[LAK] ordered Ge₁.₅Si₁.₅N₄ (C2), O incorporated on the N sublattice (site 2 of 4), 1 in 16 (remark: doubtful: it includes the strain energy of another functional's geometry): substitution energy E_sub = -0.88 eV
[DFT (PBEsol)] TaWMoN₃ (P3m1), Zr incorporated on the W sublattice, 1 in 4: substitution energy E_sub = -3.49 eV
[r2SCAN meta-GGA] TiNbSiGe (Cm), Ta incorporated on the Ti sublattice, 1 in 8 (remark: doubtful: it includes the strain energy of another functional's geometry): substitution energy E_sub = 0.76 eV
[r2SCAN meta-GGA] Ti₂ZrCN₂ (I4/mmm), vanadium incorporated on the Ti sublattice, 1 in 10 (remark: doubtful: it includes the strain energy of another functional's geometry): substitution energy E_sub = 1.63 eV
[PBEsol+D3] 4H-ZnS, In incorporated on the Zn sublattice (site 1 of 2), 1 in 16 (remark: doubtful: it includes the strain energy of another functional's geometry): substitution energy E_sub = 1.78 eV
[r2SCAN meta-GGA] hexagonal ReB₂, P incorporated on the B sublattice, 1 in 16 (remark: doubtful): substitution energy E_sub = 1.45 eV
[SevenNet-l3i5+D3(BJ) (machine-learned potential)] SnPtS3Se (Pm), Ga substituting for Sn, 1 in 4: substitution energy E_sub = -0.13 eV
[r2SCAN meta-GGA] MoSnSi (P3₂12), Bi incorporated on the Sn sublattice, 1 in 9: substitution energy E_sub = 1.94 eV
[PET-OMat-S (machine-learned potential)] YAuGe (Cmc21), Lu substituting for Y, 1 in 8: substitution energy E_sub = 0.22 eV
[r2SCAN meta-GGA] Ag₉In₂Sn (P2/m), Li incorporated on the Ag sublattice (site 4 of 4), 1 in 18: substitution energy E_sub = -0.69 eV
[SevenNet-l3i5 (machine-learned potential)] Ti₄C₃N (R3̄m), O incorporated on the N sublattice, 1 in 4: substitution energy E_sub = -2.09 eV
[PET-OMat-S (machine-learned potential)] InScZnO4 (R3m), Sn substituting for In, 1 in 4: substitution energy E_sub = 0.57 eV
[WC] ordered W₀.₅Mo₀.₅O₃ (P4mm), Ta incorporated on the Mo sublattice, 1 in 4 (remark: doubtful: it includes the strain energy of another functional's geometry): substitution energy E_sub = -1.66 eV
[DFT (PBE)] ordered Ga₀.₅Al₀.₅P (P4̄m2), Cd incorporated on the Ga sublattice, 1 in 8 (remark: doubtful): substitution energy E_sub = 1.55 eV
[PET-MAD-S 1.6 (machine-learned potential)] Mg2Pb (Fm-3m), In substituting for Mg, 1 in 16: substitution energy E_sub = 0.76 eV
[DFT (PBEsol)] RbSn2AsBr2 (P-6m2), Cl substituting for Br, 1 in 8: substitution energy E_sub = -0.23 eV